DFT results

Crystal, Space group, Case, Method, Energy cost of N2 loss [eV per molecule], Mass loss as N2 in the first decomposition step [%]
orthorhombic ZrMoN2, Pnma, species: N2, r2SCAN meta-GGA, 2.45, 6.5